Calculated properties

Formula, Case, Functional, Remark, Result
"hydroxylated α-cristobalite SiO₂(101) (single silanols, 4.9 OH/nm²)", "C atom (in a molecule with no bond to the surface; bonded to 2 H and 2 C; one of 2 alike) of intact adsorbed 3-hexyne, adsorbed at a surface density of 0.61 × 10¹⁴ per cm²", r2SCAN+rVV10, -, smallest bond length d(C–H) 1.09 Å; longest C–H bond 1.10 Å; shortest C–C bond length 1.46 Å; longest C-C bond distance 1.53 Å; height above the topmost non-hydrogen atom of the adsorbate-free surface 1.6 Å
bare Ru(0001), "C atom (in CH3; bonded to 3 H, and to 3 Ru of the surface) of reacted AlHMe2 (split into CH4Al (on Ru) and CH3 (on Ru)), coverage 0.99 per nm²", r2SCAN+rVV10, other products may be lower, smallest bond length d(C–H) 1.11 Å; longest C–H bond 1.12 Å; shortest adsorbate–surface C–Ru distance 2.26 Å; d_max(C–Ru) to the surface 2.31 Å; height above the topmost non-hydrogen atom of the adsorbate-free surface 1.7 Å
bare Si(100) slab with p(2×2) dimer buckling, "C atom (in C2H5O; bonded to 2 H, O and C) of reacted Si(OEt)4 (split into C6H15O3Si (on Si) and C2H5O (on Si)), adsorbed at a surface density of 0.85 × 10¹⁴ per cm²", r2SCAN+rVV10, other products may be lower, smallest bond length d(C–H) 1.09 Å; longest C–H bond 1.10 Å; interatomic distance between bonded C and O atoms 1.42 Å; C–C bond length 1.51 Å; height above the topmost non-hydrogen atom of the adsorbate-free surface 2.0 Å
hydroxylated (0001) surface of α-Al₂O₃ with a bridging OH density of 15.3 nm⁻², "C atom (in CH3; bonded to 3 H, and to O of the surface) of reacted CH2 (turned into CH3 (with H from the slab, on O)), adsorbed at a surface density of 0.73 × 10¹⁴ per cm²", r2SCAN+rVV10, other products may be lower, smallest bond length d(C–H) 1.09 Å; longest C–H bond 1.10 Å; adsorbate–substrate bond distance d(C–O) 1.41 Å; height above the topmost non-hydrogen atom of the adsorbate-free surface 1.4 Å
bare Mo(110), "C atom (in C2H6Al; bonded to 3 H and Al, and to Mo of the surface) of reacted AlMe2Cl (split into C2H6Al (on Mo) and Cl (on Mo)), coverage 0.89 per nm²", r2SCAN+rVV10, other products may be lower, smallest bond length d(C–H) 1.09 Å; longest C–H bond 1.11 Å; interatomic distance between bonded C and Al atoms 2.06 Å; adsorbate–substrate bond distance d(C–Mo) 2.51 Å; height above the topmost non-hydrogen atom of the adsorbate-free surface 2.6 Å
"hydroxylated monoclinic HfO₂(1̄11) surface (2.3 terminal OH/nm², 2.3 bridging OH/nm²)", "C atom (in C10H24MoN3; bonded to 3 H and N; one of 2 alike) of the adsorbed product of the step O-H* + Mo(NtBu)2(NMe2)2 → O-Mo(NtBu)2(NMe2)* + HNMe2, adsorbed at a surface density of 0.76 × 10¹⁴ per cm²", r2SCAN+rVV10, the product may have lower forms, smallest bond length d(C–H) 1.09 Å; longest C–H bond 1.10 Å; interatomic distance between bonded C and N atoms 1.48 Å; height above the topmost non-hydrogen atom of the adsorbate-free surface 1.2 Å
(2×2) phase of fcc-site O on Ir(111) at 1/4 ML coverage, "C atom (in C3H5O; bonded to 2 H and 2 C) of reacted EtCOOH (split into C3H5O (on Ir and O) and OH (on Ir)), adsorbed at a surface density of 0.98 × 10¹⁴ per cm²", r2SCAN+rVV10, other products may be lower, smallest bond length d(C–H) 1.09 Å; longest C–H bond 1.10 Å; shortest C–C bond length 1.50 Å; longest C-C bond distance 1.52 Å; height above the topmost non-hydrogen atom of the adsorbate-free surface 2.9 Å